DFT results

1. orthorhombic As4 Bi1 La6 (Cmcm, No. 63): r²SCAN+rVV10 energy above the ground-state hull 0.0 meV per atom, cohesive energy (E_coh) 5.24 eV/atom, total density of states (TDOS) at EF 0.42 per eV per atom, Sommerfeld constant without mass enhancement 11.0 mJ/(mol K²), mass density 6.39 g/cm³, formation energy with SOC -1.588 eV/atom
2. tetragonal Al1 Ca2 In8 (P4/mmm, No. 123): r²SCAN energy above the ground-state hull 57 meV per atom
3. tetragonal Ba1 In7 (P4/mmm, No. 123): r²SCAN energy above the ground-state hull 2 meV per atom
4. V9Mo (C2/m): r²SCAN energy above the ground-state hull 6 meV per atom, total density of states (TDOS) at EF 1.11 per eV per atom, Sommerfeld constant without mass enhancement 26.1 mJ/(mol K²)
5. tetragonal Fe5 Si3 U1 (P4/mmm, No. 123): r²SCAN energy above the ground-state hull 18 meV per atom, cohesive energy (E_coh) 5.07 eV/atom, total density of states (TDOS) at EF 0.69 per eV per atom, Sommerfeld constant without mass enhancement 14.58 mJ/(mol K²), mass density 8.21 g/cm³, formation energy with SOC -0.319 eV/atom
6. Sr3LaZnRuO8 (Amm2): r²SCAN energy above the ground-state hull 5 meV per atom
7. monoclinic In5 Zn1 (C2/m, No. 12): r²SCAN energy above the ground-state hull 78 meV per atom
8. triclinic Ag3 Br2 Cl6 Mn1 (P-1, No. 2): r²SCAN+U+rVV10 energy above the ground-state hull 42 meV per atom, total density of states (TDOS) at EF 0.35 per eV per atom, Sommerfeld constant without mass enhancement 9.8 mJ/(mol K²), mass density 4.39 g/cm³
9. monoclinic Mn4 Ti1 Zr1 (C2/m, No. 12): r²SCAN energy above the ground-state hull 9 meV per atom
10. La5Ge6 (Cmmm): r²SCAN energy above the ground-state hull 31 meV per atom, cohesive energy (E_coh) 4.78 eV/atom, total density of states (TDOS) at EF 0.52 per eV per atom, Sommerfeld constant without mass enhancement 13.4 mJ/(mol K²)
11. triclinic Tc1 Te4 W1 (P1, No. 1): r²SCAN+rVV10 energy above the ground-state hull 9 meV per atom, cohesive energy (E_coh) 4.38 eV/atom, total density of states (TDOS) at EF 0.05 per eV per atom, Sommerfeld constant without mass enhancement 0.66 mJ/(mol K²), mass density 8.43 g/cm³, formation energy with SOC -0.185 eV/atom
12. hexagonal Cu4 Ge2 Mn3 (P-62m, No. 189): r²SCAN energy above the ground-state hull 56 meV per atom